According to PBEsol+D3(BJ), Sb replacing Se (Sb_Se) (site 2 of 4) in AgBSe2 (space group P1) (1 in 16) has a calculated gap between filled and empty levels of 0.152 eV. At the MACE-MPA-0 (machine-learned potential) level, the neutral Ca vacancy (V_Ca) (20-fold site) in Ca3Cu7Ga2 (space group C2/m) (36-atom cell, from the pure elements) shows a formation energy of 1.3 eV. According to r2SCAN, Pt replacing Au (Pt_Au) (9-fold site) in BaAu3Si (space group I4mm) (1 in 15) has a substitution energy of -0.3 eV. According to HSE06, BaNiAuP(101) (space group P4/nmm) (3.7 Å film) has a calculated smallest direct gap of 0.862 eV. At the r2SCAN level, YNbSi (space group P4/nmm) shows a lattice constant a of 4.016 Å and a lattice constant c of 7.753 Å. At the TASK level, Ba2UCu2Se5 (space group C2/m) shows a calculated gap between filled and empty levels of 0.385 eV. At the PBEsol level, Zr2Mo2C3 (space group R3m) shows a volume of 13 Å³/atom. At the r2SCAN level, LaPdZnGe2 (space group I-4m2) shows a density of states within about 0.2 eV of the Fermi level of 0.243 states/eV per atom. At the r2SCAN level, F substituting for N in PtN2 (space group Pa-3) (1 in 16) shows a lattice constant a of 4.863 Å, a mean distance from the doped site to its nearest neighbour of 2.092 Å and a change in volume per atom of 2.706 %. At the HSE06 level, a (11-20)-oriented film of Ni2Ga2Al (about 8 Å thick (on the ordered crystal's own axes), with Sn for the outermost Al) shows a work function of 4.7 eV. According to r2SCAN, Rh2O3(II)-type Ga2O3(100) (14.7 Å film) has an ionization potential of 6.8 eV. At the TASK level, As replacing Se (As_Se) (site 2 of 5) in Sn4S3Se5 (space group P3m1) (1 in 15) (remark: doubtful: the moment doesn't fit the electron count, so bands are partly filled on this k-mesh) shows a net spin moment of the cell of 0.750 μB and a largest spin moment on one atom of 0.163 μB. According to PBEsol, the neutral Pb vacancy (V_Pb) (site 2 of 2) in Pb2HfTiO6 (space group Cm) (30-atom cell) has a calculated widest gap near the Fermi level of 2.744 eV and a calculated gap between filled and empty levels of 0.000 eV. According to r2SCAN, the neutral Mn vacancy (V_Mn) (site 1 of 3) in Mn5Co6Ge (space group Immm) (24-atom cell, from the pure elements) has a formation energy of 3.1 eV. At the r2SCAN level, TaRh2(100) (space group Cmmm) (5.8 Å film) shows a calculated band gap of 0.0 eV. At the HSE06 level, the neutral Zr vacancy (V_Zr) in MgZr2Pt2 (space group P4/mbm) (30-atom cell, from the pure elements) (remark: doubtful: it includes the strain energy of another functional's geometry) shows a formation energy of 3.8 eV. At the r2SCAN level, RuPtO4(010) (space group P2_1/c) (6.7 Å film) shows a density of states within about 0.2 eV of the Fermi level of 0.766 states/eV per atom. According to PBEsol, Hf replacing Ta (Hf_Ta) in TaCo7 (space group Fm-3m) (1 in 4) has a substitution energy of 0.2 eV. According to r2SCAN, RuSeTe (space group P2_1/c) has a hole mass (harmonic mean over directions) of 0.538 m_e. At the r2SCAN level, Ca3Mg5C16 (space group Fmmm) shows a hole mass (harmonic mean over directions) of 1.451 m_e. At the BEEF-vdW level, a neutral C vacancy (site 4 of 4) in HfTa5C6 (space group P4/mmm) (48-atom cell) shows a density of states within about 0.4 eV of the Fermi level of 0.311 states/eV per atom. According to OFR2, Y4CS2 (space group Cmmm) has a density of states within about 0.4 eV of the Fermi level of 0.504 states/eV per atom. At the r2SCAN level, Li substituting for Mg in MgScZnIn (space group F-43m) (1 in 8) shows a density of states within about 0.4 eV of the Fermi level of 0.337 states/eV per atom. According to r2SCAN, the neutral Sc vacancy (V_Sc) (site 1 of 2) in Sc4SnC2Se (space group P-6m2) (32-atom cell) has a density of states within about 0.4 eV of the Fermi level of 0.356 states/eV per atom.